Calculated properties

| Formula | Space group | System | Method | Remark | Result |
|---|---|---|---|---|---|
| Ca2In2S5 | P-3m1, No. 164 | two-dimensional structure, 1 layer | r²SCAN+D3(BJ) | - | hole mass (harmonic mean over directions) 0.530 m_e |
| AsS2 | C2 | - | rVV10 | - | hole mass (harmonic mean over directions) 0.523 m_e |
| BiS2 | C2/m, No. 12 | - | rev-vdW-DF2 | - | hole mass (harmonic mean over directions) 0.318 m_e |
| SnSSe | C2/c, No. 15 | two-dimensional structure, 2 layers | LDA | - | hole mass (harmonic mean over directions) 0.461 m_e |
| CuAg3Cd2Ge2S4Se4 | C2, No. 5 | - | TASK | - | hole mass (harmonic mean over directions) 0.528 m_e |
| PbCd3S4 | Cm, No. 8 | - | LDA | - | hole mass (harmonic mean over directions) 0.887 m_e |
| BaSiSe3 | C2/m, No. 12 | - | HSEsol | doubtful | hole mass (harmonic mean over directions) 1.029 m_e |
| Rb2PdO2 | Cmc2_1, No. 36 | - | r²SCAN+D3(BJ) | - | hole mass (harmonic mean over directions) 2.229 m_e |
| ZrSnSe4 | P2_1/m, No. 11 | two-dimensional structure, 1 layer | rVV10 | - | hole mass (harmonic mean over directions) 0.282 m_e |
| BaPb4Te4S | Immm, No. 71 | - | PBEsol | - | hole mass (harmonic mean over directions) 0.233 m_e; energy of mixing from BaPb4Te5 and BaPb4S5 in the Immm structure 9.631 meV/atom |
| RbScGaF7 | Amm2, No. 38 | - | rSCAN | doubtful | hole mass (harmonic mean over directions) 8.626 m_e |
| ordered InGa0.5Al0.5S3 | C2/c, No. 15 | - | r2SCAN | - | hole mass (harmonic mean over directions) 2.523 m_e |
| MgSb2F8 | C2/m | - | N12-SX | doubtful | hole mass (harmonic mean over directions) 3.137 m_e |
| Ag3TeSe2SF | Cm, No. 8 | - | r2SCAN | - | hole mass (harmonic mean over directions) 0.663 m_e; median energy of the optical transitions 4.266 eV; energy of mixing from Ag3TeS3F and Ag3TeSe3F in the R3m structure 0.594 meV/atom |
| SrAsH | P2_1/m, No. 11 | - | BEEF-vdW | - | hole mass (harmonic mean over directions) 0.274 m_e |
| Th2S2SeH2 | R-3m, No. 166 | two-dimensional structure, 3 layers | r²SCAN+D3(BJ) | doubtful | hole mass (harmonic mean over directions) 0.971 m_e |
| Rb2ZrBr5Cl | I4mm | - | PBEsol | doubtful | hole mass (harmonic mean over directions) 1.119 m_e |
| RuTlF6 | R-3m, No. 166 | - | PBEsol | doubtful | hole mass (harmonic mean over directions) 2.572 m_e |
| AgP3O8 | C2/m | - | PBEsol | doubtful | hole mass (harmonic mean over directions) 5.196 m_e |
| SrSnTeO6 | P312, No. 149 | - | SCAN | - | hole mass (harmonic mean over directions) 4.248 m_e |
| Na9Ag3Sb4O16 | P2, No. 3 | - | HISS | - | hole mass (harmonic mean over directions) 1.920 m_e |
| antifluorite Mg2C | - | - | SG4 | - | hole mass (harmonic mean over directions) 0.328 m_e; shear modulus (Hill average) 83.76 GPa; Young's modulus (Hill average) 194.8 GPa; elastic constant C11 287.2 GPa; elastic constant C12 0.77 GPa; elastic constant C44 57.58 GPa |
| CaCd2TeO6 | R3, No. 146 | - | r2SCAN | - | hole mass (harmonic mean over directions) 3.393 m_e |
| K2TeBr4 | I4/mmm, No. 139 | - | TM | doubtful | hole mass (harmonic mean over directions) 3.424 m_e |
| ordered Sr0.5Ca1.5GeO4 | Amm2, No. 38 | - | r2SCAN | doubtful | hole mass (harmonic mean over directions) 1.317 m_e |
| Rb2ReI6 | Fm-3m, No. 225 | - | HSE12 | not the ground state; doubtful | hole mass (harmonic mean over directions) 0.866 m_e |
| AlVO4 | Cmcm, No. 63 | - | HSE06 | - | hole mass (harmonic mean over directions) 1.836 m_e |
| CuAlSeTe | Cc, No. 9 | - | LDA | - | hole mass (harmonic mean over directions) 0.249 m_e |
| In2MnZr2S6 | C2/m | - | r2SCAN | not the ground state | hole mass (harmonic mean over directions) 0.347 m_e; largest spin moment on one atom 4.436 μB |
| ordered HfSe1.25S0.75 | Pm, No. 6 | - | optB88-vdW | - | hole mass (harmonic mean over directions) 0.288 m_e; energy of mixing from HfS2 and HfSe2 in the R-3m structure 3.179 meV/atom |
| ordered In0.25Ga0.75SeTe | P1, No. 1 | - | BLYP | - | hole mass (harmonic mean over directions) 0.388 m_e |
| Cu3AgZn2Zr2Se8 | C2, No. 5 | - | PBEsol | - | hole mass (harmonic mean over directions) 0.792 m_e; median energy of the optical transitions 3.236 eV; energy of mixing from Cu2ZnZrSe4 and Ag2ZnZrSe4 in the Fmm2 structure -0.810 meV/atom |